crystal & symmetry & case & functional & remark & result \\
\hline
Cu$_{2}$NiSc$_{3}$ & Cmmm, orthorhombic & neutral scandium on the nickel site, relative to the pure elements, supercell of 24 atoms & r2SCAN+rVV10 & - & energy of formation 2.17 eV \\
Ti2VC3 & I4/mmm & (100) surface, 6.0 Å film & MGGAC & - & vacuum work function 3.77 eV \\
CuIr & P4/nmm, tetragonal & - & PET-OMat-S (machine-learned potential) & without LO-TO splitting & maximum zone-center phonon frequency (no LO-TO splitting) 234 1/cm \\
InTi$_{3}$S$_{6}$ & P-3m1, trigonal & neutral sulfur self-interstitial, 30-site supercell & MS-PBEl & doubtful: the cells may differ in a second way, such as a distortion that only some of them made, so their differences needn't come from the stated change & N(E) within ~0.4 eV of E$_{F}$ 0.332 states/eV per atom \\
ordered GeS$_{0.125}$Se$_{0.375}$Te$_{0.5}$ & Pm, monoclinic & neutral sulfur on the germanium site (site 4 of 8), 32-site supercell & DFT-HSE06 & - & theoretical largest energy gap near the Fermi level 0.444 eV; theoretical ε(lowest unoccupied) − ε(highest occupied) 0.444 eV \\
Hf$_{6}$C$_{3}$N$_{2}$O & P-1, triclinic & - & DFT-r2SCAN & - & lattice parameter a 3.238 Å; lattice constant b 6.503 Å; unit-cell parameter c 7.268 Å \\
WNi2Co & Ama2 & - & v2-sregTM & - & N(E) within ~0.4 eV of E$_{F}$ 0.801 states/eV per atom \\
Mg3Ir2CuIn3 & P-62m & Cd substituting for Mg, 1 in 9 & DFT (LDA) & - & N(E) within ~0.4 eV of E$_{F}$ 0.405 states/eV per atom \\
In6Ga2Te3Se5 & P3m1 & neutral Se vacancy (site 4 of 5), 48-atom cell & HISS & - & theoretical largest energy gap near the Fermi level 0.705 eV; theoretical ε(lowest unoccupied) − ε(highest occupied) 0.705 eV \\
CdPb$_{3}$SSe$_{3}$ & P1, triclinic & silver-for-cadmium substitution, 1 out of 4 & PET-OMat-S (machine-learned potential) & - & substitutional energy 1.01 eV \\
Ca3Zn2Ge4 & C2/m & (010) surface, 6.3 Å film & DFT-PBEsol & - & surface formation energy 0.96 J/m² \\
MoCo4Pt & F-43m & - & r2SCAN-L & doubtful & N(E) within ~0.4 eV of E$_{F}$ 1.313 states/eV per atom; spin polarisation in the vicinity of the Fermi level -49.53 %; maximum site-projected spin moment 1.398 μ_B \\